orthorhombic AlInN4Sc2 [Pmmm], under 15 GPa pressure; DFT (PBEsol); calculated band gap Eg 0.72 eV
VFe [Pm-3m]; DFT (PBEsol); a-axis lattice constant 2.838 Å; crystallographic density Dx 7.757 g/cc; mean nearest-neighbour (NN) spacing 2.458 Å [experiment: a = 2.91 Å (CsCl type)]